| crystal | symmetry | system | method | result |
|---|---|---|---|---|
| IrCo$_3$Rh$_8$Mo$_4$ | Cm, #8 | - | HSE06 | density of states within about 0.4 eV of the Fermi level 0.423 states/eV per atom; spin polarisation near the Fermi level 12.25 %; largest spin moment on one atom 2.234 μB |
| Mg2GdAg | I4/mmm | at 3 GPa | r2SCAN | density of states within about 0.4 eV of the Fermi level 0.414 states/eV per atom; largest spin moment on one atom 7.046 μB |
| GaInNAs | Pmm2, #25 | - | SCAN+rVV10 | density of states within about 0.4 eV of the Fermi level 0.125 states/eV per atom |
| CuZn$_3$Ru$_4$V$_4$ | I4mm, #107 | - | r2SCAN-L | density of states within about 0.4 eV of the Fermi level 0.643 states/eV per atom |